First-principles data

Crystal & Symmetry & System & Method & Remark & Result \\
\hline
L10 FePt & P4/mmm & (110) surface, 9.5 Å film & DFT (PBEsol) & - & mean distance to the nearest neighbour 2.612 Å; distance between the film's outermost nuclei 7.523 Å; shortest distance between two atoms 2.597 Å \\
BaSrO2 & - & (11-20) film, about 8 Å thick ({110} on the underlying cubic axes), with Pb for the outermost Ba & DFT (PBE) & - & mean distance to the nearest neighbour 2.326 Å; height between the outermost atoms 5.643 Å; distance from a replaced site to the nearest atom of the rest of the film 2.262 Å \\
TiW & Cmmm & (010) slab, 13.7 Å thin film & DFT (PBE) & - & mean distance to the nearest neighbour 2.712 Å; distance between the film's outermost nuclei 11.53 Å; shortest distance between two atoms 2.647 Å \\
B20 iron monosilicide & - & (001) slab, 8.8 Å thin film & DFT (PBEsol) & doubtful & mean distance to the nearest neighbour 2.284 Å; distance between the film's outermost nuclei 7.372 Å; shortest distance between two atoms 2.261 Å \\